PET-MAD-S 1.6 (machine-learned potential) run on Pb5HgSe6 (space group #12) finished: mean atomic volume = 28.7 A^3/atom
LDA+U run on K3VO4 (space group #121) finished: lowest ω_opt(Γ) (< 0 if imaginary) = 63.88 1/cm, average high-frequency dielectric constant = 2.710, static refractive index n(0) averaged over directions = 1.646, double refraction (n_e − n_o) = 0.002